DFT results

formula & system & theory & remark & result \\
\hline
adsorbed Al(C$_{2}$H$_{5}$)$_{2}$I on θ-CuAl$_{2}$(101) with mixed Al/Cu termination & - & optB88-vdW//rev-vdW-DF2 & the same calculation in rev-vdW-DF2 missed its lab check; a bond is so stretched that an adsorbate may be little more than its pieces & energy of adsorption (negative = exothermic) -1.73 eV; reaction energy to form it from solid aluminum and gaseous CH$_{4}$, HI and H$_{2}$ -0.11 eV \\
TaCl5 adsorbed on fluorinated bixbyite In2O3(111), with 3.4 bridging F per nm² & coverage 0.56 per nm², intact & HSE06-D3//r2SCAN+rVV10 & not checked against measurements; a bond of the surface opens & adsorption energy, defined as E(adsorbate/surface) − E(surface) − E(free adsorbate) -2.41 eV \\